DFT results

transition-state theory on RPBE//r2SCAN+rVV10 predicts that the etch step (*O)SiF3 + HF(g) → *OH + SiF4(g) (HF breaking the last Si-O back bond; once the site has reacted with 2 HF) on amorphous SiO<sub>2</sub> surface bearing 4.1 OH per square nanometre (at a site where one Si atom starts bonded to F at 1.57, F at 1.57, F at 1.57, O at 1.59 Å, 1.45 nm² cell) (remark: r2SCAN+rVV10 missed its lab check on barriers; one patch of a glass that a learned potential made; one site of one small amorphous model; the surface is metastable, as it has a lower form) has a lg(r/s⁻¹) per free surface site at 250 °C, starting from the gas at a pressure of 1 Torr of -8.5, a lg(r/s⁻¹) per free surface site at 600 °C, starting from the gas at a pressure of 1 Torr of -4.2, a log10 k<sub>ads</sub>→TS (s⁻¹) at 25 °C, adsorbed state as reactant of -12.6, a log10 k<sub>ads</sub>→TS (s⁻¹) at 250 °C, adsorbed state as reactant of -1.9 and a log10 k<sub>ads</sub>→TS (s⁻¹) at 600 °C, adsorbed state as reactant of 3.8.

transition-state theory on RPBE//r2SCAN+rVV10 predicts that the reaction SiH4(g) + Cl* → H* + SiH3Cl(g) (exchange with a surface group; the two bonds swap partners) at a surface Ge atom next to Si on Cl-passivated Si(001)-(2×1) (2.36 nm² cell) (remark: not checked against measurements; other bonds change too) has a log rate (base 10, s⁻¹ per free site) with the gas at 1 Torr as the initial state, at 400 °C of -13.0, a log rate (base 10, s⁻¹ per free site) with the gas at 1 Torr as the initial state, at 600 °C of -9.3, a log rate (base 10, s⁻¹ per free site) with the gas at 1 Torr as the initial state, at 800 °C of -6.9 and a log rate (base 10, s⁻¹ per free site) with the gas at 1 Torr as the initial state, at 1000 °C of -5.3.

transition-state theory on rev-vdW-DF2//r2SCAN+rVV10 gives the reaction SiH3Cl(g) → SiH3* + Cl* (dissociative adsorption) at two bonded surface atoms (bare Si and bare Si) on otherwise H-covered Si(110) (1.25 nm² cell) (remark: r2SCAN+rVV10 missed its lab check on barriers) a log rate (base 10, s⁻¹ per free site) with the gas at 1 Torr as the initial state, at 400 °C of 2.7, a log rate (base 10, s⁻¹ per free site) with the gas at 1 Torr as the initial state, at 600 °C of 2.5, a log rate (base 10, s⁻¹ per free site) with the gas at 1 Torr as the initial state, at 800 °C of 2.4, a log rate (base 10, s⁻¹ per free site) with the gas at 1 Torr as the initial state, at 1000 °C of 2.4, a log10 k<sub>ads</sub>→TS (k in s⁻¹) at 400 °C of 10.6 and a log10 k<sub>ads</sub>→TS (k in s⁻¹) at 600 °C of 10.9.

transition-state theory on r2SCAN+rVV10 predicts that the reaction SiH4(g) → SiH3* + H* (dissociative adsorption) at the two atoms of one dimer (bare Ge and bare Ge) on biaxially strained (−1.5%) clean Ge(001)-(2×1) (2.48 nm² cell) (remark: this method missed its lab check on barriers) has a log rate (base 10, s⁻¹ per free site) with the gas at 1 Torr as the initial state, at 300 °C of 1.0, a log rate (base 10, s⁻¹ per free site) with the gas at 1 Torr as the initial state, at 400 °C of 1.3, a log rate (base 10, s⁻¹ per free site) with the gas at 1 Torr as the initial state, at 500 °C of 1.6, a log10 k<sub>ads</sub>→TS (k in s⁻¹) at 300 °C of 7.6, a log10 k<sub>ads</sub>→TS (k in s⁻¹) at 400 °C of 8.3 and a log10 k<sub>ads</sub>→TS (k in s⁻¹) at 500 °C of 8.8.